A C–vacancy defect pair (C_O–v_O) in ferroelectric orthorhombic hafnium dioxide (charge -1, spin 1/2, on the O site with 3 Hf at a mean 2.10 Å and the O site with 4 Hf at a mean 2.18 Å, about C1 symmetry, nucleus: O with 3 Hf at 2.03 to 2.15 Å, 3.24 Å from the atom with the most spin) was studied in DD-PBE0 on HSE06 geometries (remark: this charge is never the stable one; the electron may be partly the host's own), where its ¹⁷O A_iso equals -15.3 MHz, its uniaxial hyperfine constant b of the oxygen-17 nucleus (A∥ = a + 2b) equals -3.59 MHz, its nuclear quadrupole coupling constant of ¹⁷O equals 1.47 MHz and its N↑ − N↓ in the atom's Voronoi cell equals 0.048 electrons.
Within HSE06, a C–C defect pair (C_O–C_Si) in quartz (silicon dioxide) (P3_221) (charge -1, spin 1/2, about C1 symmetry, nucleus: O with 2 Si at 1.60 to 1.63 Å, 2.84 Å from the atom with the most spin) (remark: this charge is never the stable one) is found to have a ¹⁷O A_iso of -14.5 MHz, a uniaxial hyperfine constant b of the oxygen-17 nucleus (A∥ = a + 2b) of -3.69 MHz, a nuclear quadrupole coupling constant of ¹⁷O of -5.37 MHz, a quadrupole asymmetry parameter of 0.22, a N↑ − N↓ in the atom's Voronoi cell of 0.023 electrons and an integrated s spin density inside the atomic PAW sphere of 0.002 electrons.
C on Al's site next to interstitial O in α-Al2O3 (R-3c) (charge +2, spin 1/2, about C1 symmetry, nucleus: O with 1 O at 1.40 Å and 3 Al at 1.93 to 2.09 Å, 3.22 Å from the atom with the most spin) was studied in HSE06, where its ¹⁷O A_iso equals -3.96 MHz, its uniaxial hyperfine constant b of the oxygen-17 nucleus (A∥ = a + 2b) equals -7.09 MHz, its nuclear quadrupole coupling constant of ¹⁷O equals -18.3 MHz, its quadrupole asymmetry parameter equals 0.24, its N↑ − N↓ in the atom's Voronoi cell equals 0.026 electrons and its integrated s spin density inside the atomic PAW sphere equals 0.001 electrons.